| compound | space group | case | theory | highest spin moment of any atom [Bohr magnetons] |
|---|---|---|---|---|
| VSSe | - | freestanding sheet, lattice parameters set to MoSSe values | PBE | 0.951 |
| KNaVF6 | F-43m | +2% biaxial strain in the (001) plane | rSCAN | 0.949 |